compound; space group; system; theory; remark; result
RaCaScPO6; F-43m; same cell size and shape as RaCaScSbO6; r2SCAN meta-GGA; doubtful; hole effective mass (harmonic mean over directions) 1.589 m₀
Ag4Cd2SnGeS8; Pm; at 4.5 GPa; r2SCAN meta-GGA; -; "unit-cell parameter a 6.604 angstrom; lattice constant b 7.670 angstrom; unit-cell parameter c 7.004 angstrom; mass density 5.168 g/cc; average nearest-neighbor distance 2.356 angstrom; shortest Ag–X distance (X in the first shell) 2.436 angstrom"
ordered Sc0.6In0.2Ga0.2N; Imm2; -4.5% (001) biaxial strain, out-of-plane dimension fixed; HSE06 hybrid DFT; -; computed band gap 1.84 eV
Fe5CoNi; Cm; -4.5% (100) biaxial strain; DFT (PBEsol); -; mean atomic volume 10.7 Å^3/atom
In2MnHf2S6; C2/m; -; DFT (PBEsol); -; "mass density 5.572 g/cc; average nearest-neighbor distance 2.617 angstrom; unit-cell parameter a 6.234 angstrom; lattice constant b 10.83 angstrom; unit-cell parameter c 7.644 angstrom; ∠(a, c) of the conventional cell 105.6 °"
NaCaScF6; P3; -; PET-MAD-S 1.6 (machine-learned potential); -; "arithmetic mean of the Voigt and Reuss shear moduli 50.52 GPa; Hill-averaged Young's modulus 127.7 GPa; elastic tensor component C11 166.9 GPa; elastic tensor component C12 60.17 GPa; elastic tensor component C13 61.83 GPa; elastic tensor component C33 118.9 GPa"
HfMnPt2; P4/mmm; -; PBEsol+SOC; -; "density of electronic states g(E) within roughly 0.2 eV on either side of the Fermi level 0.544 states/eV per atom; largest atomic spin magnetic moment 2.916 μB; largest single-atom μ_orb (magnitude) 0.024 μB"
Hf3NbC2Si2; P3m1; -; DFT-LDA; -; density of electronic states g(E) within roughly 0.2 eV on either side of the Fermi level 0.463 states/eV per atom
ordered In0.5Ga2.5BP4; R3m; uniaxial strain ε = +1.6% along [0001]; HSE06 hybrid DFT; -; computed smallest valence-to-conduction band gap at the same k-point 0.830 eV
KFeO3; R-3; -; r2SCAN meta-GGA; -; net magnetic moment μ 0.00 μ_B/atom
Na2Sn2O5; C2/m; -; MACE-MPA-0 (machine-learned potential); -; formation energy -1.66 eV/atom
MgCuZn2Se4; I-42m; -; DFT-LDA; -; formation energy -0.53 eV/atom
Co4Ge; C2/c; FM ordering; DFT (PBEsol); -; formation energy -0.05 eV/atom
thiourea (CH4N2S) phase VI; Pnma; at 4 GPa; HSE06+D3; -; electron effective mass m* 1.48 m₀
Co3Cu5; P4/mmm; -; SCAN+rVV10; -; formation energy 0.11 eV/atom
YNbCN; P-6m2; -; rVV10; -; density of electronic states g(E) within roughly 0.2 eV on either side of the Fermi level 0.423 states/eV per atom